| Formula | System | Theory | Remark | Result |
|---|---|---|---|---|
| rearranged form of amorphous SiO2 with F | recoil ejection of O from the surface, kick along the outward normal to the O atom, which has 2 O-Si bonds to the surface and lies 0.80 Å below the highest atom, 1.45 nm² cell at 0 K | r²SCAN molecular dynamics | not checked against measurements; a learned potential made the glass | outward kinetic energy left to the O once it has escaped (estimated after a recoil of 11.19 eV) 0.21 eV; outward kinetic energy left to the O once it has escaped (estimated after a recoil of 13.53 eV) 3.07 eV |
| fluorinated m-ZrO₂(-111) (18.0 F/nm²) | recoil ejection of O from the surface, kick along the outward normal to the O atom, which has 3 O-Zr bonds to the surface and lies 1.89 Å below the highest atom, 1.33 nm² cell at 0 K | r²SCAN molecular dynamics | not checked against measurements | outward kinetic energy left to the O once it has escaped (estimated after a recoil of 11.11 eV) 0.33 eV; outward kinetic energy left to the O once it has escaped (estimated after a recoil of 13.61 eV) 3.21 eV |
| fluorinated α-Al2O3(0001), with 15.3 bridging F per nm² | recoil ejection of O from the surface, kick along the outward normal to the O atom, which has 4 O-Al bonds to the surface and lies 2.07 Å below the highest atom, 1.37 nm² cell at 0 K | r²SCAN molecular dynamics | not checked against measurements | outward kinetic energy left to the O once it has escaped (estimated after a recoil of 23.24 eV) 0.58 eV |
| clean MgO(100) surface | recoil ejection of O from the surface, kick 25° from the outward normal at a random open azimuth to the O atom, which has 5 O-Mg bonds to the surface and is outermost, 1.41 nm² cell at 0 K | r²SCAN molecular dynamics | not checked against measurements | outward kinetic energy left to the O once it has escaped (estimated after a recoil of 13.17 eV) 0.68 eV; outward kinetic energy left to the O once it has escaped (estimated after a recoil of 15.02 eV) 2.41 eV |